Relaxed structures from a DFT study of Al(N(CH3)2)(acac) adsorbed on Al-terminated NiAl(100)

They can include metastable forms and reference structures, such as a clean host or a free molecule. Learned potentials proposed many of the starting structures, and made any amorphous part.

A slab (Al73C7H13NNi54O2), relaxed in rev-vdW-DF2 with the first 72 atoms held:
150
Lattice="12.2214 0 0 0 12.2214 0 0 0 27.5" pbc="T T F"
Al 2.037 0 6
Al 6.111 0 6
Al 10.184 0 6
Al 0 2.037 6
Al 4.074 2.037 6
Al 8.148 2.037 6
Al 2.037 4.074 6
Al 6.111 4.074 6
Al 10.184 4.074 6
Al 0 6.111 6
Al 4.074 6.111 6
Al 8.148 6.111 6
Al 2.037 8.148 6
Al 6.111 8.148 6
Al 10.184 8.148 6
Al 0 10.184 6
Al 4.074 10.184 6
Al 8.148 10.184 6
Ni 0 0 7.44
Ni 4.074 0 7.44
Ni 8.148 0 7.44
Ni 2.037 2.037 7.44
Ni 6.111 2.037 7.44
Ni 10.184 2.037 7.44
Ni 0 4.074 7.44
Ni 4.074 4.074 7.44
Ni 8.148 4.074 7.44
Ni 2.037 6.111 7.44
Ni 6.111 6.111 7.44
Ni 10.184 6.111 7.44
Ni 0 8.148 7.44
Ni 4.074 8.148 7.44
Ni 8.148 8.148 7.44
Ni 2.037 10.184 7.44
Ni 6.111 10.184 7.44
Ni 10.184 10.184 7.44
Al 2.037 0 8.881
Al 6.111 0 8.881
Al 10.184 0 8.881
Al 0 2.037 8.881
Al 4.074 2.037 8.881
Al 8.148 2.037 8.881
Al 2.037 4.074 8.881
Al 6.111 4.074 8.881
Al 10.184 4.074 8.881
Al 0 6.111 8.881
Al 4.074 6.111 8.881
Al 8.148 6.111 8.881
Al 2.037 8.148 8.881
Al 6.111 8.148 8.881
Al 10.184 8.148 8.881
Al 0 10.184 8.881
Al 4.074 10.184 8.881
Al 8.148 10.184 8.881
Ni 0 0 10.321
Ni 4.074 0 10.321
Ni 8.148 0 10.321
Ni 2.037 2.037 10.321
Ni 6.111 2.037 10.321
Ni 10.184 2.037 10.321
Ni 0 4.074 10.321
Ni 4.074 4.074 10.321
Ni 8.148 4.074 10.321
Ni 2.037 6.111 10.321
Ni 6.111 6.111 10.321
Ni 10.184 6.111 10.321
Ni 0 8.148 10.321
Ni 4.074 8.148 10.321
Ni 8.148 8.148 10.321
Ni 2.037 10.184 10.321
Ni 6.111 10.184 10.321
Ni 10.184 10.184 10.321
Al 2.017 0.014 11.787
Al 6.106 0.003 11.766
Al 0.014 2.034 11.776
Al 4.079 2.038 11.791
Al 8.138 2.038 11.787
Al 2.041 4.073 11.771
Al 6.132 4.061 11.786
Al 10.184 4.083 11.787
Al 4.086 6.117 11.752
Al 8.16 6.09 11.786
Al 12.218 6.116 11.766
Al 6.104 8.136 11.752
Al 10.184 8.142 11.791
Al 2.039 8.162 11.754
Al 4.059 10.182 11.754
Al 8.148 10.18 11.771
Al 12.207 10.204 11.787
Al 10.188 12.207 11.776
Ni 8.151 0.009 13.24
Ni 10.193 2.029 13.198
Ni 4.099 4.096 13.211
Ni 12.212 4.071 13.239
Ni 6.1 6.121 13.206
Ni 2.087 6.167 13.176
Ni 8.125 8.123 13.211
Ni 0.014 8.165 13.223
Ni 6.054 10.135 13.176
Ni 2.045 10.177 13.204
Ni 4.057 12.207 13.224
Ni 6.133 2.025 13.339
Ni 2.039 2.056 13.331
Ni 8.19 4.031 13.322
Ni 10.197 6.088 13.339
Ni 4.071 8.15 13.272
Ni 10.165 10.183 13.331
Ni 12.175 0.046 13.359
Al 4.081 2.047 14.638
Al 6.116 4.105 14.63
Al 2.067 4.154 14.579
Al 0.07 6.125 14.564
Al 4.086 6.109 14.628
Al 8.117 6.105 14.63
Al 6.113 8.136 14.628
Al 10.174 8.141 14.638
Al 2.03 8.164 14.635
Al 0.027 10.181 14.621
Al 4.058 10.191 14.635
Al 8.068 10.154 14.579
Al 2.041 12.195 14.621
Al 6.097 12.151 14.564
Al 8.169 2.022 14.719
Al 0.013 2.099 14.656
Al 10.199 4.053 14.718
Al 10.123 12.208 14.656
O 9.819 0.365 16.416
O 11.856 2.404 16.416
C 8.786 1.577 16.642
C 10.645 3.436 16.642
H 7.252 0.101 17.113
H 12.119 4.971 17.112
C 9.649 2.572 17.396
C 7.718 1.001 17.548
Al 11.07 1.152 17.498
C 11.22 4.504 17.548
H 6.926 1.75 17.711
H 10.47 5.296 17.71
H 9.113 3.108 18.187
H 0.322 10.143 18.172
H 2.083 11.908 18.17
N 12.21 0.015 18.275
H 1.588 1.393 18.331
H 10.836 10.633 18.334
H 8.135 0.718 18.534
H 11.503 4.088 18.533
C 1.347 0.366 18.649
C 11.863 10.878 18.651
H 1.507 0.3 19.744
H 11.931 10.719 19.746

A slab (Al73C7H13NNi54O2), relaxed in rev-vdW-DF2 with the first 72 atoms held:
150
Lattice="12.2214 0 0 0 12.2214 0 0 0 27.5" pbc="T T F"
Al 2.037 0 6
Al 6.111 0 6
Al 10.184 0 6
Al 0 2.037 6
Al 4.074 2.037 6
Al 8.148 2.037 6
Al 2.037 4.074 6
Al 6.111 4.074 6
Al 10.184 4.074 6
Al 0 6.111 6
Al 4.074 6.111 6
Al 8.148 6.111 6
Al 2.037 8.148 6
Al 6.111 8.148 6
Al 10.184 8.148 6
Al 0 10.184 6
Al 4.074 10.184 6
Al 8.148 10.184 6
Ni 0 0 7.44
Ni 4.074 0 7.44
Ni 8.148 0 7.44
Ni 2.037 2.037 7.44
Ni 6.111 2.037 7.44
Ni 10.184 2.037 7.44
Ni 0 4.074 7.44
Ni 4.074 4.074 7.44
Ni 8.148 4.074 7.44
Ni 2.037 6.111 7.44
Ni 6.111 6.111 7.44
Ni 10.184 6.111 7.44
Ni 0 8.148 7.44
Ni 4.074 8.148 7.44
Ni 8.148 8.148 7.44
Ni 2.037 10.184 7.44
Ni 6.111 10.184 7.44
Ni 10.184 10.184 7.44
Al 2.037 0 8.881
Al 6.111 0 8.881
Al 10.184 0 8.881
Al 0 2.037 8.881
Al 4.074 2.037 8.881
Al 8.148 2.037 8.881
Al 2.037 4.074 8.881
Al 6.111 4.074 8.881
Al 10.184 4.074 8.881
Al 0 6.111 8.881
Al 4.074 6.111 8.881
Al 8.148 6.111 8.881
Al 2.037 8.148 8.881
Al 6.111 8.148 8.881
Al 10.184 8.148 8.881
Al 0 10.184 8.881
Al 4.074 10.184 8.881
Al 8.148 10.184 8.881
Ni 0 0 10.321
Ni 4.074 0 10.321
Ni 8.148 0 10.321
Ni 2.037 2.037 10.321
Ni 6.111 2.037 10.321
Ni 10.184 2.037 10.321
Ni 0 4.074 10.321
Ni 4.074 4.074 10.321
Ni 8.148 4.074 10.321
Ni 2.037 6.111 10.321
Ni 6.111 6.111 10.321
Ni 10.184 6.111 10.321
Ni 0 8.148 10.321
Ni 4.074 8.148 10.321
Ni 8.148 8.148 10.321
Ni 2.037 10.184 10.321
Ni 6.111 10.184 10.321
Ni 10.184 10.184 10.321
Al 4.057 2.022 11.749
Al 0.008 10.184 11.749
Al 10.172 0.034 11.774
Al 12.177 2.041 11.778
Al 8.15 2.083 11.819
Al 2.007 4.074 11.768
Al 6.128 4.075 11.757
Al 10.178 4.077 11.817
Al 0.02 6.094 11.789
Al 4.078 6.11 11.774
Al 8.178 6.118 11.78
Al 2.073 8.127 11.778
Al 10.194 8.139 11.773
Al 6.117 8.169 11.767
Al 4.079 10.152 11.78
Al 8.146 10.213 11.767
Al 2.027 12.192 11.751
Al 6.098 12.214 11.757
Ni 1.993 1.99 13.13
Ni 0.057 8.159 13.145
Ni 8.12 0.054 13.23
Ni 6.068 2.012 13.185
Ni 4.024 4.067 13.212
Ni 6.13 6.121 13.188
Ni 2.045 10.157 13.246
Ni 10.199 10.225 13.186
Ni 4.04 12.163 13.223
Ni 12.201 12.181 13.214
Ni 12.206 4.068 13.323
Ni 2.12 6.078 13.318
Ni 4.083 8.081 13.335
Ni 8.186 8.258 13.282
Ni 6.118 10.233 13.257
Ni 10.119 2.077 13.363
Ni 10.249 6.081 13.353
Ni 8.19 4.149 13.467
Al 5.99 4.013 14.499
Al 6.057 0.029 14.641
Al 10.171 0.001 14.624
Al 0.023 1.967 14.598
Al 3.995 1.985 14.564
Al 2.031 3.975 14.614
Al 0.087 6.171 14.617
Al 8.177 6.276 14.556
Al 6.134 8.184 14.563
Al 10.284 8.209 14.577
Al 0.004 10.162 14.622
Al 4.072 10.159 14.642
Al 8.175 10.272 14.635
Al 2.009 12.206 14.607
Al 4.157 6.049 14.727
Al 2.035 8.14 14.663
Al 8.028 2.002 14.76
Al 10.278 4.065 14.791
Al 7.921 4.137 16.339
O 6.015 4.353 16.328
O 8.004 6.048 16.425
C 5.065 5.479 16.606
N 9.881 4.076 16.799
H 10.329 6.155 17.033
H 9.767 1.961 17.064
C 5.782 6.659 17.11
C 7.115 6.92 17.065
H 8.515 8.556 17.138
H 3.512 4.091 17.214
H 11.365 2.673 17.434
C 10.273 2.831 17.503
C 10.508 5.2 17.538
C 4.055 4.959 17.621
H 11.599 5.041 17.613
H 5.167 7.388 17.647
C 7.802 8.027 17.794
H 3.317 5.74 17.862
H 7.078 8.753 18.185
H 9.997 2.897 18.57
H 4.556 4.643 18.554
H 10.102 5.258 18.565
H 8.384 7.616 18.638

A slab (Al73C7H13NNi54O2), relaxed in rev-vdW-DF2 with the first 72 atoms held:
150
Lattice="12.2214 0 0 0 12.2214 0 0 0 27.5" pbc="T T F"
Al 2.037 0 6
Al 6.111 0 6
Al 10.184 0 6
Al 0 2.037 6
Al 4.074 2.037 6
Al 8.148 2.037 6
Al 2.037 4.074 6
Al 6.111 4.074 6
Al 10.184 4.074 6
Al 0 6.111 6
Al 4.074 6.111 6
Al 8.148 6.111 6
Al 2.037 8.148 6
Al 6.111 8.148 6
Al 10.184 8.148 6
Al 0 10.184 6
Al 4.074 10.184 6
Al 8.148 10.184 6
Ni 0 0 7.44
Ni 4.074 0 7.44
Ni 8.148 0 7.44
Ni 2.037 2.037 7.44
Ni 6.111 2.037 7.44
Ni 10.184 2.037 7.44
Ni 0 4.074 7.44
Ni 4.074 4.074 7.44
Ni 8.148 4.074 7.44
Ni 2.037 6.111 7.44
Ni 6.111 6.111 7.44
Ni 10.184 6.111 7.44
Ni 0 8.148 7.44
Ni 4.074 8.148 7.44
Ni 8.148 8.148 7.44
Ni 2.037 10.184 7.44
Ni 6.111 10.184 7.44
Ni 10.184 10.184 7.44
Al 2.037 0 8.881
Al 6.111 0 8.881
Al 10.184 0 8.881
Al 0 2.037 8.881
Al 4.074 2.037 8.881
Al 8.148 2.037 8.881
Al 2.037 4.074 8.881
Al 6.111 4.074 8.881
Al 10.184 4.074 8.881
Al 0 6.111 8.881
Al 4.074 6.111 8.881
Al 8.148 6.111 8.881
Al 2.037 8.148 8.881
Al 6.111 8.148 8.881
Al 10.184 8.148 8.881
Al 0 10.184 8.881
Al 4.074 10.184 8.881
Al 8.148 10.184 8.881
Ni 0 0 10.321
Ni 4.074 0 10.321
Ni 8.148 0 10.321
Ni 2.037 2.037 10.321
Ni 6.111 2.037 10.321
Ni 10.184 2.037 10.321
Ni 0 4.074 10.321
Ni 4.074 4.074 10.321
Ni 8.148 4.074 10.321
Ni 2.037 6.111 10.321
Ni 6.111 6.111 10.321
Ni 10.184 6.111 10.321
Ni 0 8.148 10.321
Ni 4.074 8.148 10.321
Ni 8.148 8.148 10.321
Ni 2.037 10.184 10.321
Ni 6.111 10.184 10.321
Ni 10.184 10.184 10.321
Al 12.196 2.065 11.735
Al 8.141 6.126 11.746
Al 4.063 2.049 11.769
Al 8.129 2.033 11.756
Al 2.033 4.109 11.796
Al 6.065 4.074 11.772
Al 10.198 4.09 11.774
Al 0.016 6.135 11.823
Al 4.048 6.076 11.805
Al 2.027 8.109 11.815
Al 6.116 8.142 11.758
Al 10.211 8.175 11.8
Al 4.09 10.145 11.758
Al 0.017 10.162 11.774
Al 8.179 10.193 11.787
Al 2.046 12.219 11.75
Al 6.146 12.209 11.767
Al 10.163 12.217 11.774
Ni 12.218 0.001 13.118
Ni 4.121 12.164 13.113
Ni 6.102 2.038 13.197
Ni 10.112 2.039 13.209
Ni 1.974 2.093 13.167
Ni 8.102 4.107 13.157
Ni 6.111 6.1 13.218
Ni 10.147 6.143 13.202
Ni 4.101 8.106 13.195
Ni 8.142 8.154 13.207
Ni 8.143 0.003 13.324
Ni 2.073 10.148 13.279
Ni 6.174 10.161 13.253
Ni 10.273 10.232 13.327
Ni 4.008 4.019 13.412
Ni 0.039 4.116 13.377
Ni 2.035 6.022 13.438
Ni 0.025 8.254 13.409
Al 2.142 0.008 14.508
Al 12.107 2.003 14.482
Al 4.078 1.893 14.587
Al 8.104 2.103 14.611
Al 6.115 4.06 14.622
Al 10.117 4.098 14.581
Al 8.137 6.118 14.609
Al 6.123 8.125 14.623
Al 4.131 10.159 14.609
Al 8.195 10.161 14.643
Al 6.084 12.211 14.643
Al 10.165 0.045 14.676
Al 4.122 6.116 14.67
Al 12.143 6.164 14.653
Al 2.115 8.133 14.669
Al 10.15 8.171 14.658
Al 0.094 10.354 14.727
Al 2.02 3.948 14.841
O 12.068 1.493 16.263
C 11.105 0.354 16.51
Al 1.654 1.374 16.621
N 1.944 3.326 16.849
C 11.864 11.309 16.881
H 11.195 10.45 17.042
H 4.056 3.097 17.113
H 12.1 3.828 17.099
H 9.675 1.734 17.39
C 3.206 3.616 17.583
C 0.842 3.994 17.597
H 3.423 4.698 17.573
C 10.213 0.81 17.657
H 1.027 5.082 17.652
C 0.766 11.303 17.725
H 9.462 0.034 17.878
H 2.269 9.806 17.904
O 1.496 0.154 17.96
H 0.606 9.194 18.18
C 1.282 10.043 18.342
H 10.799 0.997 18.576
H 3.125 3.283 18.633
H 0.78 3.602 18.628
H 1.437 10.198 19.421
